formula & symmetry & case & functional & result \\
\hline
Mg₃Ag₂P₂Se & P4/mmm & - & r2SCAN & cell volume per atom 19 Å³/atom \\
Ti₂MnRu₃ & P4/mmm & with the lattice vectors of V₂MnRu₃ & mBEEF & magnetic moment per atom 0.6 μ_B/atom \\